First-principles data

DFT-PBEsol predicts that ordered TiIrSi0.5Ge0.5 in #187 (remark: doubtful: the cell and its end members may not have kept one structure) has a ΔE_mix vs. P-6m2 TiIrGe and P-6m2 TiIrSi of 6.051 meV per atom.